{"formula": "a-Al2O3 surface at a coverage of 7.2 OH/nm²", "case": "band of the rock of CH3 bonded to Si (mixed with the antisymmetric Si-C stretch of CH3 bonded to Si; the lower in wavenumber of 2 such; 2 modes per cell) at the reacting site after the step O-H* + SiMe3(NMe2) → O-SiMe3* + HNMe2, 1.1 nm² supercell", "xc": "r²SCAN+rVV10", "remark": "not checked against measurements; one small patch, and a learned potential made the glass; the product may have lower forms", "infrared intensity (per cell, field normal to the surface) [km/mol]": 13}
{"formula": "hydroxylated α-cristobalite SiO2(101) (single silanols, 4.9 OH/nm²)", "case": "band of the antisymmetric C-H stretch of CH3 bonded to N (the higher in wavenumber of 2 such; 6 modes per cell) at the reacting site after the step O-H* + SiMe2(NMe2)2 → O-SiMe(NMe2)2* + CH4, 1.6 nm² supercell", "xc": "GGA-PBEsol", "remark": "not checked against measurements; the product may have lower forms", "infrared intensity (per cell, field normal to the surface) [km/mol]": 19}
{"formula": "otherwise H-terminated Si(110)", "case": "band of the umbrella of CH3 bonded to Si (one mode per cell) at the reacting site after the step SiH3CH3(g) → SiH2CH3* + H* (at two bonded surface atoms (bare Si and bare Si)), 1.3 nm² supercell", "xc": "rev-vdW-DF2", "remark": "not checked against measurements; the product may have lower forms", "infrared intensity (per cell, field normal to the surface) [km/mol]": 2.4}
{"formula": "AlN(10-10) passivated with one NH2 group on every outermost Al and one H atom on every outermost N", "case": "band of the rock of CH3 bonded to N (mixed with the rock of CH3 bonded to C; skeletal bend at N bonded to two C and Hf; the 3rd highest in wavenumber of 3 such; one mode per cell) at the reacting site after the step N-H* + Hf(NEtMe)4 → N-Hf(NEtMe)3* + HNEtMe, 0.9 nm² supercell", "xc": "GGA-PBEsol", "remark": "not checked against measurements; the product may have lower forms", "infrared intensity (per cell, field normal to the surface) [km/mol]": 4.5}
{"formula": "hydroxylated monoclinic HfO2(-111), with 2.3 terminal OH and 2.3 bridging OH per nm²", "case": "band of the bend of OH bonded to Hf (3 modes per cell) at the reacting site before the step O-H* + HfI4 → O-HfI3* + HI, 1.3 nm² cell", "xc": "rev-vdW-DF2", "remark": "not checked against measurements", "infrared intensity (per cell, field normal to the surface) [km/mol]": 75}
{"formula": "H-terminated Ge(100)-(2×1) (one H per dimer atom)", "case": "band of the symmetric C-H stretch of CH2 bonded to C and N (2 modes per cell) at the reacting site after the step Ge-H* + Hf(NEtMe)4 → Ge-Hf(NEtMe)3* + HNEtMe, 1.3 nm² supercell", "xc": "r²SCAN+rVV10", "remark": "not checked against measurements; this method's intensities are noisy on Si and Ge, and weak ones by twofold or more; the product may have lower forms", "infrared intensity (per cell, field normal to the surface) [km/mol]": 2.9}
{"formula": "fluorinated wurtzite ZnO(10-10), with 11.9 F per nm²", "case": "band of the antisymmetric Zn-F stretch of F bonded to two Zn (mixed with the antisymmetric Zn-O stretch of O bonded to four Zn; the lower in wavenumber of 2 such; 4 modes per cell), 1.3 nm² supercell", "xc": "GGA-PBEsol", "remark": "not checked against measurements; less sure, as it couples to atoms that were held", "infrared intensity (per cell, field normal to the surface) [km/mol]": 21}
{"formula": "hydroxylated (-111) face of monoclinic-phase ZrO2 with bridge-bonded OH at an areal density of 4.5 nm⁻²", "case": "band of the rock of CH3 bonded to Si (mixed with the antisymmetric Si-C stretch of CH3 bonded to Si; the 2nd highest in wavenumber of 3 such; 2 modes per cell) at the reacting site after the step O-H* + SiMe3(NMe2) → O-SiMe3* + HNMe2, 1.3 nm² supercell", "xc": "GGA-PBEsol", "remark": "not checked against measurements; the product may have lower forms; rough, from few k-points", "infrared intensity (per cell, summed over both in-plane directions) [km/mol]": 120}
{"formula": "β-Si3N4(0001) with 6.0 NH2 and 6.0 NH per nm²", "case": "band of the Si-N stretch of NH2 bonded to Si (mixed with the motion of the slab's own bonds; skeletal bend at Si bonded to four N; 9 modes per cell), 1.5 nm² cell", "xc": "r²SCAN+rVV10", "remark": "not checked against measurements", "infrared intensity (per cell, field normal to the surface) [km/mol]": 200}